According to rev-vdW-DF2, the band of the Ge-Cl stretch of Cl bonded to Ge (one mode per cell) at the reacting site before the step Cl* + H* → HCl(g) (with one atom from each of two neighbouring top atoms that aren't dimerised (GeH-Cl and GeH-H); each site atom also has an outer H) on otherwise H-passivated Si(001)-(2×1) surface (supercell cross-section 2.4 nm²) has an average length of the bonds undergoing the stretching vibration of 2.206 Å.
At the r2SCAN+rVV10 level, the band of the O-H stretch of weakly hydrogen-bonded OH bonded to Si (2 modes per cell) on amorphous SiO2 surface carrying 2.1 × 10¹⁴ OSi(CH3)3/cm² and 2.1 × 10¹⁴ OH/cm² (supercell cross-section 1.5 nm²) (remark: one small patch, and a learned potential made the glass) shows an average length of the bonds undergoing the stretching vibration of 0.966 Å, a bond-parallel Cartesian force constant k∥ between the two bonded atoms of 47.7 eV/Å² and a H···O hydrogen-bond length of 2.25 Å.